r2SCAN run on NaCl-type barium oxide, at 0.5 gigapascals finished: computed smallest direct gap = 2.349 eV; vs observed: BaO (NaCl type, Fm-3m) at ambient pressure: smallest direct gap 3.98 eV (single crystal, 2 K, direct gap at X point)
PBEsol run on ordered Ba0.5Sr0.5PtGe3 in Amm2, uniaxial [001] strain of -0.5% (remark: without LO-TO splitting) finished: top optical phonon = 239 cm-1